DFT results

Compound & Case & Functional & Remark & Result \\
\hline
amorphous In-Ga-Zn oxide (In:Ga:Zn = 10:1:1) & In atom (bonded to 6 O at 2.11 to 2.32 Å), defect-free, quenched sample 1 & r2SCAN with semicore states & such values missed their lab check, which had only other elements; a learned potential made the glass & indium-115 quadrupolar coupling C_Q 197 MHz \\
non-crystalline In–Ga–Zn oxide with [In]:[Ga]:[Zn] = 1:2:1 & In atom (with a share of the trapped electrons; neighbours O at 2.10, 2.30, 2.37 and 2.59 Å; nearest metal In at 2.76 Å; 1.81 Å from the defect) at an O vacancy (charge 0; the missing O was bonded to 3 In; nearest metals In at 1.8 Å, In at 2.0 Å, In at 2.6 Å, Ga at 3.4 Å and Ga at 4.0 Å) & DFT (r2SCAN) & such values missed their lab check, which had only other elements; a learned potential made the glass; includes a lasting rearrangement of the glass & indium-115 quadrupolar coupling C_Q -362 MHz; EFG asymmetry parameter η 0.51 \\
amorphous InGaZnO4 (cooled at 3 K/ps) & In atom (bonded to 5 O at 2.05 to 2.22 Å), defect-free, quenched sample 5 & r2SCAN with semicore states & such values missed their lab check, which had only other elements; a learned potential made the glass & indium-115 quadrupolar coupling C_Q 455 MHz \\
amorphous In-Ga-Zn oxide (In:Ga:Zn = 3:1:2) & In atom (bonded to 5 O at 2.04 to 2.18 Å), defect-free, quenched sample 5 & HSE06 on r2SCAN geometries & such values missed their lab check, which had only other elements; a learned potential made the glass & indium-115 quadrupolar coupling C_Q -200 MHz \\
non-crystalline In–Ga–Zn oxide with [In]:[Ga]:[Zn] = 1:1:2 & In atom (bonded to 5 O; 3.66 Å from the defect) at interstitial H (charge +1; as a hydroxyl; nearest metals Ga at 2.3 Å, Zn at 2.4 Å, Zn at 2.5 Å, Zn at 2.6 Å and In at 3.1 Å) & DFT (r2SCAN) & such values missed their lab check, which had only other elements; a learned potential made the glass; the sign means little, as η is near 1 & indium-115 quadrupolar coupling C_Q 85 MHz; EFG asymmetry parameter η 0.97 \\
non-crystalline In–Ga–Zn oxide with [In]:[Ga]:[Zn] = 1:3:6 & In atom (bonded to 5 O and 1 H; to 6 O without the defect; 1.84 Å from the defect) at interstitial H (charge -1; as H on metal; nearest metals Zn at 1.7 Å, In at 1.8 Å, In at 2.7 Å, Zn at 3.3 Å and In at 3.4 Å) & DFT (r2SCAN) & such values missed their lab check, which had only other elements; a learned potential made the glass; usually not the lowest form at this charge; the sign means little, as η is near 1 & indium-115 quadrupolar coupling C_Q 264 MHz; EFG asymmetry parameter η 0.94 \\
non-crystalline In–Ga–Zn oxide with [In]:[Ga]:[Zn] = 5:1:3 & In atom (with a share of the trapped electrons; neighbours O at 2.15, 2.19, 2.23 and 2.34 Å; nearest metal Zn at 2.61 Å; 3.88 Å from the defect) at interstitial H (charge -1; as a hydroxyl; nearest metals Zn at 2.3 Å, Zn at 2.6 Å, Zn at 2.6 Å, In at 2.7 Å and Ga at 3.0 Å) & HSE06 on r2SCAN geometries & such values missed their lab check, which had only other elements; a learned potential made the glass; it may ionize in a larger cell; metals trap two of the electrons, and in HSE06 such forms are almost never as stable as charge +1 & indium-115 quadrupolar coupling C_Q -194 MHz; EFG asymmetry parameter η 0.14 \\
non-crystalline In–Ga–Zn oxide with [In]:[Ga]:[Zn] = 5:1:6 & In atom (bonded to 5 O; 3.60 Å from the defect) at an O vacancy (charge +2; the missing O was bonded to 2 In and 1 Zn; nearest metals Zn at 2.1 Å, In at 2.4 Å, In at 2.4 Å, Zn at 3.0 Å and In at 3.3 Å) & HSE06 on r2SCAN geometries & such values missed their lab check, which had only other elements; a learned potential made the glass; includes a lasting rearrangement of the glass & indium-115 quadrupolar coupling C_Q 179 MHz \\
indium gallium oxide (amorphous, 1 In per 1 Ga) & In atom (bonded to 6 O; to 5 O without the defect; 2.97 Å from the defect) at an O vacancy holding two H (charge +2; as one H on metal and a hydroxyl; the missing O was bonded to 1 In and 2 Ga; nearest metals In at 2.0 Å, Ga at 2.2 Å, Ga at 2.2 Å, Ga at 3.2 Å and In at 3.3 Å) & HSE06 on r2SCAN geometries & such values missed their lab check, which had only other elements; a learned potential made the glass; the structure isn't a minimum in HSE06 & indium-115 quadrupolar coupling C_Q -331 MHz \\
am-In$_{2}$O$_{3}$ & In atom (bonded to 6 O at 2.04 to 2.41 Å), defect-free, melt-quenched sample 1 & HSE06 on r2SCAN geometries & such values missed their lab check, which had only other elements; a learned potential made the glass & indium-115 quadrupolar coupling C_Q -296 MHz \\
non-crystalline In–Ga–Zn oxide with [In]:[Ga]:[Zn] = 2:2:1 & In atom (bonded to 5 O; 2.35 Å from the defect) at interstitial H (charge +1; as a hydroxyl; nearest metals In at 2.3 Å, In at 2.6 Å, In at 2.7 Å, In at 2.7 Å and Ga at 3.0 Å) & DFT (r2SCAN) & such values missed their lab check, which had only other elements; a learned potential made the glass; includes a lasting rearrangement of the glass & indium-115 quadrupolar coupling C_Q 99 MHz; EFG asymmetry parameter η 0.30 \\
indium zinc oxide (amorphous, 2 In per 1 Zn) & In atom (bonded to 5 O; 3.77 Å from the defect) at interstitial H (charge -1; as H on metal; nearest metals In at 1.8 Å, In at 1.9 Å, Zn at 2.9 Å, In at 3.0 Å and Zn at 3.4 Å) & DFT (r2SCAN) & such values missed their lab check, which had only other elements; a learned potential made the glass; usually not the lowest form at this charge & indium-115 quadrupolar coupling C_Q 248 MHz; EFG asymmetry parameter η 0.67 \\
non-crystalline In–Ga–Zn oxide with [In]:[Ga]:[Zn] = 4:2:3 & In atom (bonded to 5 O; 3.58 Å from the defect) at interstitial H (charge +1; as a hydroxyl; nearest metals Zn at 2.4 Å, Zn at 2.5 Å, Zn at 2.6 Å, In at 2.8 Å and In at 3.6 Å) & HSE06 on r2SCAN geometries & such values missed their lab check, which had only other elements; a learned potential made the glass; includes a lasting rearrangement of the glass; the sign means little, as η is near 1 & indium-115 quadrupolar coupling C_Q 147 MHz \\
non-crystalline In–Ga–Zn oxide with [In]:[Ga]:[Zn] = 2:1:1 & In atom (bonded to 4 O; 2.60 Å from the defect) at interstitial H (charge +1; as a hydroxyl; nearest metals In at 2.6 Å, In at 2.8 Å, In at 2.8 Å, In at 3.0 Å and Ga at 3.1 Å) & HSE06 on r2SCAN geometries & such values missed their lab check, which had only other elements; a learned potential made the glass & indium-115 quadrupolar coupling C_Q 199 MHz \\
non-crystalline In–Ga–Zn oxide with [In]:[Ga]:[Zn] = 3:2:1 & In atom (bonded to 6 O at 2.10 to 2.30 Å), defect-free, melt-quenched sample 2 & LAK on r2SCAN geometries & such values missed their lab check, which had only other elements; a learned potential made the glass & indium-115 quadrupolar coupling C_Q 248 MHz \\
non-crystalline In–Ga–Zn oxide with [In]:[Ga]:[Zn] = 4:1:1 & In atom (neighbours O at 2.15, 2.15, 2.16, 2.18, 2.20 and 2.25 Å; nearest metal Ga at 3.14 Å; 2.71 Å from the defect) at interstitial H (charge +1; as a hydroxyl; nearest metals Zn at 2.2 Å, Zn at 2.3 Å, In at 2.7 Å, In at 2.7 Å and In at 2.8 Å) & DFT (r2SCAN) & such values missed their lab check, which had only other elements; a learned potential made the glass; includes a lasting rearrangement of the glass & indium-115 quadrupolar coupling C_Q 85 MHz; EFG asymmetry parameter η 0.56 \\